Calculated properties

When orthorhombic Zr2Ge3 (space group Pmmn) is calculated with r2SCAN, the formation energy per atom is -0.69 eV atom⁻¹.

We ran PBEsol on MnAlSi (space group P4/nmm) and found that its formation energy per atom is -0.47 eV atom⁻¹.

We ran r2SCAN on skutterudite Co2Ge3S3 and found that its formation energy per atom is -0.42 eV atom⁻¹.

When TiP-type zirconium monophosphide is calculated with r2SCAN, the formation energy per atom is -1.56 eV atom⁻¹.